Formula & System & Theory & Remark & Mean absolute C_Q(⁷¹Ga) (all sites) [MHz] & Site-averaged magnitude of the ⁷¹Ga NMR quadrupolar coupling C_Q (22 sites with 4 O in the first coordination shell) [MHz] \\
\hline
amorphous InGaZnO4 of low density (5.24 g/cm³) & 24 Ga atoms, defect-free, quenched sample 4 & r2SCAN with semicore states & such values missed their lab check; a learned potential made the glass & 17.3 & 17.3 \\